{"formula": "Si–Cl bond-breaking reaction of Si(SiH3)3–Cl, a cluster model for Si following halogen-based etching, with HF2⁻(aq)", "case": "1 extra explicit H2O, etchant concentration 1 mol/L, stepwise via adduct", "xc": "ωB97M-V/SMD//B3LYP-D4", "remark": "this method missed its lab check; the change with temperature is unreliable; with so few waters the barrier may be far off", "Gibbs free energy barrier at 80 °C (largest rise from the reactants or any preceding minimum) [kJ mol⁻¹]": 24.2, "log10(k_Eyring/s⁻¹) per bond at 80 °C with 1 mol/L etchant": 9.3}
{"formula": "hydroxylated hexagonal La2O3(0001), with 10.0 OH per nm²", "case": "C atom (in C6H16N2Zr; bonded to 3 H and C; one of 2 alike) of the adsorbed product of the step O-H* + O-Zr(NEtMe)3* → (O)2Zr(NEtMe)2* + HNEtMe (earlier: Zr(NEtMe)4 binds at O-H and loses NEtMe as HNEtMe), coverage 0.83 per nm²", "xc": "PBEsol ΔSCF on r2SCAN+rVV10 geometries", "remark": "its lab check passed, but had no case like this; one of several forms of this termination; the surface is metastable, as it has a lower form; the product may have lower forms; a little less sure, as it converged slowly", "C 1s core-level binding energy (CLBE, from the surface's pre-adsorption vacuum level, aligned to one measured peak) [eV]": 288.51}